Task: estimate the LAK on r2SCAN geometries result for an O atom (bonded to 2 In and 1 Ga; to 3 In and 1 Ga without the defect; 3.93 Å from the defect) at an O vacancy holding one H (charge -1; as H on metal; the missing O was bonded to 2 In, 1 Ga and 1 Zn; nearest metals In at 2.0 Å, In at 2.2 Å, Zn at 2.5 Å, Ga at 3.0 Å and Zn at 3.1 Å) in a-InGaZnO (In:Ga:Zn = 2:1:3) (remark: such values missed their lab check; a learned potential made the glass; metals trap two of the electrons, and in HSE06 such forms are almost never as stable as charge +1).
Answer: ¹⁷O C_Q 3.74 MHz

Q: What does LAK on r2SCAN geometries give for an O atom (bonded to 3 Ga; 2.92 Å from the defect) at an O vacancy with one H 2.1 Å away (charge -1; as H on metal; the missing O was bonded to 3 Ga; the metals nearest to the vacant site are Ga at 1.4 Å, Ga at 1.6 Å, Ga at 2.2 Å, Ga at 3.2 Å and Ga at 3.6 Å) in a-Ga<sub>2</sub>O<sub>3</sub> (remark: such values missed their lab check; a learned potential made the glass; metals trap two of the electrons)?
A: The ¹⁷O C_Q is 5.92 MHz.

Task: estimate the LAK on r2SCAN geometries result for an O atom (bonded to 3 In at 2.04 to 2.14 Å) in a-InGaZnO (In:Ga:Zn = 2:1:2) (defect-free quenched configuration #5) (remark: such values missed their lab check; a learned potential made the glass).
Answer: ¹⁷O C_Q 2.05 MHz

Q: What does LAK on r2SCAN geometries give for an O atom (bonded to 4 In; 2.76 Å from the defect) (the lower in coupling of 2 such) at an O vacancy holding one H (charge +1; as H on metal; the missing O was bonded to 4 In; nearest metals In at 2.0 Å, In at 2.2 Å, In at 2.4 Å, In at 2.6 Å and In at 3.3 Å) in amorphous In-Ga oxide (In:Ga = 3:1) (remark: such values missed their lab check; a learned potential made the glass)?
A: The ¹⁷O C_Q is -2.79 MHz.

Q: What does DFT (r2SCAN) give for an O atom (bonded to 2 In and 2 Zn; 3.68 Å from the defect) at an O vacancy (charge +2; the missing O was bonded to 3 In and 1 Zn; nearest metals Zn at 2.0 Å, In at 2.4 Å, In at 2.5 Å, In at 2.6 Å and In at 3.3 Å) in amorphous In-Zn-O with In:Zn = 2:1 (remark: such values missed their lab check; a learned potential made the glass)?
A: The ¹⁷O C_Q is -1.20 MHz and the quadrupolar asymmetry is 0.38.

Q: What does LAK on r2SCAN geometries give for an O atom (bonded to 1 Ga and 3 Zn at 1.88 to 2.01 Å) in amorphous Ga-Zn oxide (Ga:Zn = 1:5) (defect-free, quenched sample 3) (remark: such values missed their lab check; a learned potential made the glass)?
A: The ¹⁷O C_Q is 1.47 MHz.

Task: estimate the LAK on r2SCAN geometries result for an O atom (bonded to 3 In and 1 Zn; 3.42 Å from the defect) at interstitial H (charge +1; as a hydroxyl; nearest metals Zn at 2.4 Å, In at 2.6 Å, In at 2.7 Å, In at 2.8 Å and Zn at 2.8 Å) in amorphous In-Zn-O with In:Zn = 5:1 (remark: such values missed their lab check; a learned potential made the glass).
Answer: ¹⁷O C_Q -0.88 MHz

Task: estimate the DFT (r2SCAN) result for an O atom (bonded to 2 Ga and 1 Zn; 2.78 Å from the defect) at an O vacancy holding one H (charge +1; as H on metal; the missing O was bonded to 2 Ga and 1 Zn; nearest metals Ga at 1.8 Å, Ga at 1.9 Å, Zn at 2.6 Å, Zn at 2.9 Å and Ga at 3.3 Å) in amorphous Ga-Zn-O with Ga:Zn = 1:1 (remark: such values missed their lab check; a learned potential made the glass).
Answer: ¹⁷O C_Q 3.99 MHz and quadrupolar asymmetry 0.56

Task: estimate the r2SCAN with semicore states result for an O atom (bonded to 1 In and 3 Zn at 1.96 to 2.09 Å) in a-InGaZnO (In:Ga:Zn = 1:1:4) (defect-free quenched configuration #6) (remark: such values missed their lab check; a learned potential made the glass).
Answer: ¹⁷O C_Q -2.84 MHz

Task: estimate the r2SCAN with semicore states result for an O atom (bonded to 2 In and 1 Ga at 1.84 to 2.11 Å) in amorphous In-Ga oxide (In:Ga = 2:1) (defect-free, quenched sample 3) (remark: such values missed their lab check; a learned potential made the glass; the sign means little, as η is near 1).
Answer: ¹⁷O C_Q -4.09 MHz

Q: What does HSE06 on r2SCAN geometries give for an O atom (bonded to 2 In and 2 Zn; 3.24 Å from the defect) at interstitial H (charge -1; as H on metal; nearest metals Zn at 1.6 Å, In at 2.0 Å, Zn at 2.4 Å, Zn at 2.6 Å and Zn at 3.2 Å) in amorphous In-Ga-Zn oxide (In:Ga:Zn = 5:1:6) (remark: such values missed their lab check; a learned potential made the glass; usually not the lowest form at this charge; includes a lasting rearrangement of the glass)?
A: The ¹⁷O C_Q is -2.22 MHz.

Task: estimate the DFT (r2SCAN) result for an O atom (bonded to 3 Ga and 1 Zn; to 3 Ga without the defect; 2.90 Å from the defect) at an O vacancy holding one H (charge +1; as H on metal; the missing O was bonded to 1 Ga and 2 Zn; nearest metals Ga at 1.7 Å, Zn at 2.0 Å, Zn at 2.1 Å, Ga at 3.0 Å and Zn at 3.4 Å) in amorphous Ga-Zn-O with Ga:Zn = 1:2 (remark: such values missed their lab check; a learned potential made the glass).
Answer: ¹⁷O C_Q 2.53 MHz and quadrupolar asymmetry 0.58